formula; space group; theory; HSE06 coherence fraction κ_C/(κ_P + κ_C) at 300 K [%]; ratio of largest to smallest principal lattice thermal conductivity at 300 K from the phonon Boltzmann equation at the HSE06 level; lattice contribution to the thermal conductivity at 300 K, minimized over direction (Boltzmann equation, HSE06 hybrid functional) [W m⁻¹ K⁻¹]; HSE06 average phonon linewidth-to-frequency ratio at 300 K [%]; direction-averaged lattice thermal conductivity κ_lat at 300 K from the HSE06 phonon BTE [W m⁻¹ K⁻¹]
hexagonal Ca₃(BO₃)P; P6₃/mmc, #194; Boltzmann equation in the hybrid HSE06; 11.44; 1.16; 2.89; 2.7; 3.05
tetragonal ErZnAsO; P4/nmm, #129; Boltzmann equation in the hybrid HSE06; 2.47; 2.87; 2.42; 2.4; 5.44
monoclinic Mg₂Si₅N₈; Cc, #9; Boltzmann equation in the hybrid HSE06; 7.10; 1.70; 7.96; 1.2; 10.61
rhombohedral Nd₃BiO₆; R3̄, #148; Boltzmann equation in the hybrid HSE06; 30.44; 1.13; 2.07; 5.3; 2.26
α-Ga4GeO8; C2/m; Boltzmann equation in the hybrid HSE06; 2.58; 2.41; 9.19; 1.5; 14.92